Q: What does SCAN give for BaSrSn4O6 [Amm2]?
A: The hole mass (harmonic mean over directions) is 0.302 m_e.

Task: estimate the HSE06 hybrid DFT result for the (110) face of monoclinic TiTa2Nb2 [C2/m] (8.7 Å film).
Answer: computed band gap 0.0 eV

Task: estimate the GGA-PBEsol result for K at the Ba position (K_Ba) in tetragonal Ba2NdCu2NbO8 [P4/mmm] (1 in 4) (remark: doubtful).
Answer: substitution energy 3.1 eV

Task: estimate the rev-vdW-DF2 result for the (11-20) face of trigonal Si3CGe2 [P3m1] (3.6 Å film).
Answer: electron affinity 4.4 eV

Q: What does r2SCAN+rVV10 give for Ga at the Si position (Ga_Si) in hexagonal Y3FeAl3Si2 [P-62m] (1 in 6)?
A: The density of states within about 0.4 eV of the Fermi level is 0.499 states/eV per atom.

Q: What does MACE-MPA-0 (machine-learned potential) give for a neutral Hg-on-Cd antisite defect (Hg_Cd) (next to 2 S and 2 Te) in orthorhombic Cd2Hg2STe3 [Pmm2] (32-atom cell, from the pure elements)?
A: The formation energy is 0.8 eV.

Task: estimate the AM05 result for a neutral Mg monovacancy (V_Mg) (next to 10 Mg and 2 Nb) in hexagonal Mg14NbCu [P-6m2] (48-atom cell, from the pure elements) (remark: doubtful: it includes the strain energy of another functional's geometry).
Answer: formation energy 1.7 eV

Task: estimate the r2SCAN meta-GGA result for tetragonal Cd2OS [I-42d].
Answer: shear modulus (Hill average) 16.49 GPa, Young's modulus (Hill average) 46.33 GPa, elastic constant C11 91.59 GPa, elastic constant C12 75.48 GPa, elastic constant C13 75.96 GPa and elastic constant C33 91.78 GPa

Task: estimate the optPBE-vdW result for Pt2PdNi6 [P42/mnm].
Answer: density of states within about 0.4 eV of the Fermi level 1.468 states/eV per atom, spin polarisation near the Fermi level -50.35 % and largest spin moment on one atom 0.699 μB

Q: What does GGA-PBEsol give for Pt substituting for Ni in Rh7Ni2 [P-31m] (1 in 6)?
A: The substitution energy is -0.3 eV.

Task: estimate the PBEsol+DMFT result for trigonal RhPt2Ga2 [P-3m1].
Answer: computed band gap 0.0 eV

Task: estimate the SevenNet-l3i5 (machine-learned potential) result for Sb at the Sn position (Sb_Sn) in tetragonal NbMoSn4 [I4/mcm] (1 in 16).
Answer: substitution energy 0.0 eV

Task: estimate the GGA-PBEsol result for Na2LiCoH6 [Fm-3m].
Answer: mean electron effective mass 0.86 electron masses

Q: What does GGA-PBEsol give for orthorhombic VAu6Cu [Pmmm]?
A: The density of states within about 0.4 eV of the Fermi level is 0.718 states/eV per atom and the largest spin moment on one atom is 2.492 μB.

Task: estimate the TASK result for a nanosheet of monoclinic Mo4ReS8Se2 [Cm] (2 layers).
Answer: work function 4.0 eV

Task: estimate the r2SCAN+rVV10 result for Fe substituting for In in chalcopyrite CuInS2 [I-42d] (1 in 8).
Answer: net spin moment of the cell 5 μB and largest spin moment on one atom 3.603 μB

Task: estimate the PBEsol+DMFT result for monoclinic TiAuZnAl [P2/m].
Answer: largest lasting moment of a d shell in the paramagnet 0.274 μB, largest instantaneous moment of a d shell 1.717 μB and mass enhancement of the quasiparticles 1.212

Q: What does r2SCAN+D3(BJ) give for a neutral Se interstitial in Ga6Se5S [P3m1] (36-atom cell)?
A: The computed widest gap near the Fermi level is 1.432 eV and the computed gap between filled and empty levels is 1.432 eV.

Task: estimate the r2SCAN+SOC result for monoclinic Au2Ag3Zn6 [C2/m] (remark: doubtful).
Answer: density of states within about 0.4 eV of the Fermi level 0.290 states/eV per atom

Q: What does r2SCAN meta-GGA give for a neutral As monovacancy (V_As) in trigonal Ga4NP2As [P3m1] (32-atom cell, from the pure elements)?
A: The formation energy is 2.7 eV.

Q: What does PBEsol+D3 give for orthorhombic RbKAu2S2 [Amm2]?
A: The formation energy is -0.7 eV per atom.

Q: What does HSE06 hybrid DFT give for Si at the Sb position (Si_Sb) in orthorhombic GaAlSb2 [C222] (1 in 16)?
A: The density of states within about 0.4 eV of the Fermi level is 0.302 states/eV per atom.

Task: estimate the v2-sregTM result for a neutral Ta self-interstitial (Ta_i) in monoclinic TaZrS4 [P2/m] (24-atom cell).
Answer: density of states within about 0.4 eV of the Fermi level 0.494 states/eV per atom

Q: What does GGA-PBEsol give for monoclinic Zr4Mo4Si3Ge [Pm]?
A: The bulk modulus is 189 GPa.

Q: What does GGA-PBEsol give for rhombohedral MgLa2HfO6 [R-3]?
A: The formation energy is -3.4 eV per atom.

Task: estimate the PET-OMAD-S (machine-learned potential) result for Cl at the S position (Cl_S) in cubic WSTe [F-43m] (1 in 16).
Answer: substitution energy 0.4 eV

Task: estimate the HSE06 hybrid DFT result for As at the N position (As_N) in monoclinic ZnCN2 [C2] (1 in 16).
Answer: substitution energy 2.2 eV

Q: What does GGA-PBEsol give for the (010) face of orthorhombic V3W3Cr2 [Immm] (4.3 Å film)?
A: The surface energy is 3.3 J/m².

Q: What does N12 give for the (110) face of tetragonal AuCu2 [I4/mmm] (6.5 Å film)?
A: The density of states within about 0.2 eV of the Fermi level is 0.250 states/eV per atom.

Q: What does GGA-PBEsol give for As at the N position (As_N) (site 3 of 4) in monoclinic In5GaN4Sb2 [Cm] (25% As)?
A: The density of states within about 0.4 eV of the Fermi level is 0.210 states/eV per atom.

Q: What does r2SCAN meta-GGA give for the (100) surface of YCoGe2 [Cmcm] (4.1 Å film)?
A: The surface energy is 1.3 J/m².

Q: What does GGA-PBEsol give for a (110)-oriented film of Ti4CuZn (about 10 Å thick) (remark: doubtful: the cells may be in different spin or electronic states, so their differences needn't come from the stated change)?
A: The work function is 4.1 eV.